Calculated properties

| formula | space group | functional | remark | energy of mixing from Hf2Zr2CN3 and Hf2Zr2SiN3 in the R-3m structure [meV/atom] |
|---|---|---|---|---|
| Zr4Hf4SiCN6 | P2/m, No. 10 | MACE-MPA-0 (machine-learned potential) | doubtful: the cell and its end members may not have kept one structure | 99.75 |